crystal	space group	functional	conduction-band DOS effective mass from HSE06 [m_e]
CuGaGeS4	I-4, #82	HSE06 with spin-orbit coupling where it matters, at 300 K	0.28